Compound, Space group, Case, Method, Average frequency-normalised phonon broadening at 300 K from r2SCAN+U Boltzmann transport calculations [%], "Relative contribution of phonon coherences to the lattice thermal conductivity at 300 K (BTE, r2SCAN+U) [%]"
MgNiO₂, R-3m, temperature: 300, Boltzmann equation in r²SCAN+U, 1.07, 0.99